Simulation summary

* amorphous In2O3 (a-In2O3), O atom (bonded to 3 In at 2.04 to 2.16 Å), defect-free quenched configuration #5: r2SCAN with semicore states (remark: such values missed their lab check; a learned potential made the glass) C_Q (e²qQ/h) of ¹⁷O 1.84 MHz
* amorphous In-Zn oxide (In:Zn = 5:1), O atom (bonded to 4 In; 2.79 Å from the defect) at an O vacancy holding two H (charge 0; as two H on metals; the missing O was bonded to 2 In and 1 Zn; nearest metals Zn at 1.9 Å, In at 2.2 Å, In at 2.4 Å, Zn at 3.2 Å and In at 3.4 Å): HSE06 on r2SCAN geometries (remark: such values missed their lab check; a learned potential made the glass; the structure isn't a minimum in HSE06) C_Q (e²qQ/h) of ¹⁷O 2.34 MHz
* amorphous In-Ga-Zn oxide (In:Ga:Zn = 2:1:3), O atom (bonded to 3 In and 1 Zn; 2.84 Å from the defect) at an O vacancy holding one H (charge -1; as H on metal; the missing O was bonded to 2 In and 2 Zn; nearest metals In at 2.2 Å, In at 2.3 Å, Zn at 2.4 Å, Ga at 2.9 Å and Zn at 3.0 Å): LAK on r2SCAN geometries (remark: such values missed their lab check; a learned potential made the glass; it may ionize in a larger cell; metals trap two of the electrons, and in HSE06 such forms are almost never as stable as charge +1) C_Q (e²qQ/h) of ¹⁷O -2.02 MHz
* amorphous indium zinc oxide with an atomic In:Zn ratio of 1:5, O atom (bonded to 1 In and 3 Zn; 2.89 Å from the defect) at an O vacancy (charge +2; the missing O was bonded to 4 Zn; nearest metals Zn at 1.9 Å, Zn at 2.2 Å, Zn at 2.5 Å, Zn at 2.5 Å and Zn at 3.3 Å): DFT (r2SCAN) (remark: such values missed their lab check; a learned potential made the glass; the sign means little, as η is near 1) C_Q (e²qQ/h) of ¹⁷O -2.76 MHz, η (EFG) 0.93
* amorphous multicomponent oxide with In, Ga and Zn cations in a mole ratio of 4:1:1, O atom (neighbours In at 2.01 Å (which has 5 O), In at 2.05 Å (6 O), In at 2.24 Å (5 O); 3.49 Å from the defect) at an O vacancy holding one H (charge -1; as H on metal; the missing O was bonded to 3 In; nearest metals In at 2.0 Å, In at 2.1 Å, In at 2.3 Å, In at 3.1 Å and In at 3.3 Å): DFT (r2SCAN) (remark: such values missed their lab check; a learned potential made the glass; metals trap two of the electrons, and in HSE06 such forms are almost never as stable as charge +1; includes a lasting rearrangement of the glass) C_Q (e²qQ/h) of ¹⁷O -5.44 MHz, η (EFG) 0.71
* amorphous indium zinc oxide with an atomic In:Zn ratio of 2:1, O atom (bonded to 3 In and 1 Zn; 3.42 Å from the defect) at interstitial H (charge -1; as H on metal; nearest metals Zn at 1.7 Å, In at 1.9 Å, Zn at 2.8 Å, Zn at 3.0 Å and Zn at 3.4 Å): LAK on r2SCAN geometries (remark: such values missed their lab check; a learned potential made the glass; usually not the lowest form at this charge; includes a lasting rearrangement of the glass; the sign means little, as η is near 1) C_Q (e²qQ/h) of ¹⁷O 2.50 MHz
* amorphous gallium zinc oxide with an atomic Ga:Zn ratio of 5:1, O atom (bonded to 2 Ga and 1 Zn; 2.70 Å from the defect) at an O vacancy with one H 2.9 Å away (charge -1; as H on metal; the missing O was bonded to 3 Ga; the metals nearest to the vacant site are Ga at 1.5 Å, Ga at 1.6 Å, Ga at 2.1 Å, Ga at 3.1 Å and Ga at 3.5 Å): HSE06 on r2SCAN geometries (remark: such values missed their lab check; a learned potential made the glass; metals trap two of the electrons) C_Q (e²qQ/h) of ¹⁷O 5.67 MHz
* amorphous multicomponent oxide with In, Ga and Zn cations in a mole ratio of 3:2:1, O atom (bonded to 4 In; 2.96 Å from the defect) at interstitial H (charge -1; as H on metal; nearest metals Ga at 1.6 Å, In at 2.3 Å, Zn at 2.7 Å, In at 2.8 Å and In at 3.3 Å): HSE06 on r2SCAN geometries (remark: such values missed their lab check; a learned potential made the glass; usually not the lowest form at this charge) C_Q (e²qQ/h) of ¹⁷O -1.55 MHz
* a-InGaZnO4 (cooling rate 270 K/ps), O atom (neighbours Zn at 2.03 Å (which has 5 O), In at 2.05 Å (6 O), In at 2.14 Å (4 O); 3.57 Å from the defect) at an O vacancy with one H 3.0 Å away (charge -1; as H on metal; the missing O was bonded to 1 In, 1 Ga and 1 Zn; the metals nearest to the vacant site are Zn at 1.6 Å, In at 2.0 Å, Ga at 2.5 Å, Zn at 3.1 Å and Zn at 3.5 Å): HSE06 on r2SCAN geometries (remark: such values missed their lab check; a learned potential made the glass; it may ionize in a larger cell; metals trap two of the electrons, and in HSE06 such forms are almost never as stable as charge +1; includes a lasting rearrangement of the glass) C_Q (e²qQ/h) of ¹⁷O 5.52 MHz, η (EFG) 0.06
* amorphous multicomponent oxide with In, Ga and Zn cations in a mole ratio of 1:4:1, O atom (bonded to 3 Ga and 1 Zn at 1.87 to 2.17 Å), defect-free quenched configuration #7: r2SCAN with semicore states (remark: such values missed their lab check; a learned potential made the glass) C_Q (e²qQ/h) of ¹⁷O -3.07 MHz
* amorphous gallium zinc oxide with an atomic Ga:Zn ratio of 1:2, O atom (bonded to 1 Ga and 2 Zn; 3.20 Å from the defect) at interstitial H (charge -1; as H on metal; nearest metals Zn at 1.6 Å, Zn at 2.0 Å, Zn at 2.4 Å, Ga at 2.5 Å and Ga at 2.9 Å): DFT (r2SCAN) (remark: such values missed their lab check; a learned potential made the glass; usually not the lowest form at this charge; includes a lasting rearrangement of the glass) C_Q (e²qQ/h) of ¹⁷O -4.11 MHz, η (EFG) 0.72
* amorphous multicomponent oxide with In, Ga and Zn cations in a mole ratio of 2:3:1, O atom (bonded to 1 In and 2 Ga; to 2 In and 2 Ga without the defect; 3.60 Å from the defect) at interstitial H (charge -1; as H on metal; nearest metals In at 1.8 Å, Ga at 1.9 Å, In at 2.5 Å, Zn at 2.6 Å and In at 3.2 Å): DFT (r2SCAN) (remark: such values missed their lab check; a learned potential made the glass; usually not the lowest form at this charge) C_Q (e²qQ/h) of ¹⁷O 4.93 MHz, η (EFG) 0.72